When ordered Hg0.25Zn0.75Te in I-42m, #121 is calculated with DFT (PBEsol), the elastic modulus C13 is 39.25 GPa, the elastic modulus C33 is 66.09 GPa, the elastic modulus C44 is 28.60 GPa, the ν_VRH is 0.309, the polycrystalline P-wave velocity is 3.456 km/s and the polycrystalline transverse sound velocity is 1.817 km/s.
When the Co-Ru-Ni compound Co4RuNi in P-6m2, #187 is calculated with DFT (PBEsol), the elastic modulus C13 is 143.9 GPa, the elastic modulus C33 is 450.3 GPa, the elastic modulus C44 is 110.2 GPa, the largest local magnetic moment (spin contribution) is 1.712 Bohr magnetons, the ν_VRH is 0.291 and the polycrystalline P-wave velocity is 6.443 km/s.